Computed values

monoclinic Pb2HgO2Cl2 (C2/m) by r²SCAN+rVV10 -> median photon energy of the optical transitions 6.644 eV
tetragonal ordered FrNa0.5Li0.5Se (P-4m2), +1.5% uniaxial strain along [100] by PBEsol -> median photon energy of the optical transitions 5.175 eV, strain energy 0.544 meV per atom, uniaxial stress σ (positive in tension) 0.387 GPa
PbGe3Te4 (R3m), at 2 GPa by BEEF-vdW -> median photon energy of the optical transitions 2.046 eV
trigonal ZnO (P3m1) by r2SCAN (remark: doubtful: two programs disagree under PBEsol) -> median photon energy of the optical transitions 7.958 eV
Zr2HfS2Se4 (P3m1), -0.75% biaxial strain in the (0001) plane by HSE06+BSE -> median photon energy of the optical transitions 2.870 eV
trigonal Ga6TeSe2S3 (P3m1) by r²SCAN+D3(BJ) -> median photon energy of the optical transitions 5.274 eV
rhombohedral CaSbO3 (R-3), +1.5% shear strain between [11-20] and [0001] by PBEsol -> median photon energy of the optical transitions 5.687 eV, strain energy 0.537 meV per atom, shearing stress (τ) 0.831 GPa
Ge2PN3 (P21) by G0W0+BSE -> median photon energy of the optical transitions 5.332 eV
Hf2TeOH2Br2 (Pm) by r²SCAN+D3(BJ) -> median photon energy of the optical transitions 5.650 eV
K2HfHF5 (Amm2), at 16 GPa by MS1 -> median photon energy of the optical transitions 13.31 eV
tetragonal CHN (I4mm), at 2 GPa by rMGGAC -> median photon energy of the optical transitions 10.04 eV
4H-SnS2 by mTASK -> median photon energy of the optical transitions 7.298 eV